Calculated properties

Compound	Case	Method	Remark	Result
a free-standing (001) film of 6 cation layers cut from polar orthorhombic (Pca21) HfO2	polar axis c, 1×2 cell, with 2 × (OH⁻ added on the positive face and H⁺ added on the negative face), doped with 1 Al for Hf and 1 interstitial H per 52 Å² cell, dopants in the middle layers	r2SCAN+rVV10	not checked against measurements	Al solution energy with α-Al2O3 and H2O as reactants and monoclinic HfO2 as product 0.581 eV per Al
T-phase (P42/nmc) ZrO2 (101) film with 6 layers of metal ions and vacuum on both sides	indexed using lattice constants 3.6 × 3.6 × 5.2 Å, uncoated, 1 V_O and 2 Zr-site Al per lateral cell of 45 Å², dopants confined to the second cation plane from the top	one-shot HSE06 on r2SCAN+rVV10 orbitals and geometries	not checked against measurements	solution energy relative to corundum and monoclinic ZrO2 0.589 eV per Al